DFT-r2SCAN predicts that Cd$_4$KAs$_3$ (R-3m, no. 166) has a ΔE$_f$ of -0.35 eV per atom.
DFT-r2SCAN gives Ba2SiSe4 (P21/m) a ΔE$_f$ of -1.71 eV per atom.